Calculated properties

rVV10 predicts that an indium-for-tin substitution (next to 3 Br and 3 I) in Sn3Br2I4 (space group P-3m1) (1 out of 12) has a substitution energy of 0.51 eV.

SevenNet-l3i5 (machine-learned potential) gives La4Ti2N4Te3S (space group Amm2) a bulk modulus of 57 GPa.

HSEsol predicts that a sheet of BSe (space group P-3m1) (1 layer) has an electron affinity of 2.48 eV.

r2SCAN+D3(BJ) predicts that Ta2CSb2 (space group R-3m) has a volume of 19.4 Å³/atom.

r2SCAN+SOC predicts that a neutral vacancy on the niobium sublattice (site 3 of 3) in Nb3V2C2N3 (space group P3m1) (40-atom supercell, referenced to the pure elements) (remark: doubtful: it includes the strain energy of another functional's geometry) has a formation energy of 3.81 eV.

DFT-LDA predicts that ST12 Ge has a calculated widest gap near the Fermi level of 0.350 eV and a calculated gap between filled and empty levels of 0.350 eV.

DFT (PBEsol) predicts that a (010)-oriented film of ordered CaGa1.5Al0.5 (slab thickness of about 9 Å, surface indexed in the ordered cell) has a work function of 3.77 eV.

HSEsol predicts that the (100) face of Ta2Mo (space group C2/m) (16.0 Å thin film) has a density of states within about 0.2 eV of the Fermi level of 0.783 states/eV per atom.

mBEEF gives a manganese-for-palladium substitution in L12 Pd3Sn (space group Pm-3m) (1 out of 24) (remark: doubtful: the moment doesn't fit the electron count, so bands are partly filled on this k-mesh) a net spin moment of the cell of 4.111 μB and a largest spin moment on one atom of 4.185 μB.

r2SCAN meta-GGA predicts that an arsenic-for-selenium substitution in LiCu2TaSe4 (space group P-42m) (1 out of 16) has a lattice constant a of 5.666 Å, a lattice constant c of 6.249 Å, a mean distance from the doped site to its 4 nearest neighbours of 2.495 Å and a change in volume per atom of 0.162 %.

DFT (PBEsol) predicts that a neutral vacancy on the arsenic sublattice in SrAu4As2 (space group P4_2/mnm) (28-atom supercell, referenced to the pure elements) has a formation energy of 0.61 eV.

DFT (PBEsol) gives Ag6AsPS6 (space group R3) a formation energy of -0.10 eV/atom.